DFT results

DFT (r2SCAN) predicts that Mg6In2Ga (space group C2/m) has a density of electronic states at εF of 0.39 per eV per atom.

DFT (r2SCAN) gives monoclinic CsCu3MnSe4 (space group P2_1/m, no. 11) a density of electronic states at εF of 0.32 per eV per atom.

DFT (r2SCAN) predicts that orthorhombic Ti4V3Co5 (space group Amm2, no. 38) has a density of electronic states at εF of 0.94 per eV per atom.

DFT (r2SCAN) gives orthorhombic SrMgAu (space group Pnma, no. 62) a density of electronic states at εF of 0.57 per eV per atom.

DFT (r2SCAN) predicts that orthorhombic La3Rh6Bi5 (space group Pmmn, no. 59) has a density of electronic states at εF of 0.56 per eV per atom.

DFT (r2SCAN) gives hexagonal Ca3CuIn3Ge2 (space group P-62m, no. 189) a density of electronic states at εF of 0.20 per eV per atom.

DFT (r2SCAN) gives tetragonal Ba2LaPd4Sn3 (space group P-4m2, no. 115) a density of electronic states at εF of 0.54 per eV per atom.

DFT (r2SCAN) gives orthorhombic BaLa2CrN4 (space group Cmcm, no. 63) a density of electronic states at εF of 0.17 per eV per atom.

DFT (r2SCAN) gives MgPt4CuAl2 (space group R-3m) a density of electronic states at εF of 0.41 per eV per atom.

DFT (r2SCAN) gives monoclinic Ca3Ac2Sb3O14 (space group C2/m, no. 12) a density of electronic states at εF of 0.23 per eV per atom.

DFT (r2SCAN) predicts that CaRhZn4 (space group Pmma) has a density of electronic states at εF of 0.35 per eV per atom.

DFT (r2SCAN) gives orthorhombic Zr5Al (space group Cmmm, no. 65) a density of electronic states at εF of 1.12 per eV per atom.